DFT results

Within r2SCAN+rVV10, a neutral Zn vacancy in Zr3Co2Zn (P4/mmm) (24-atom cell, from the pure elements) (remark: doubtful: the cells may be in different spin or electronic states, so their differences needn't come from the stated change) is found to have a formation energy of -1.13 eV.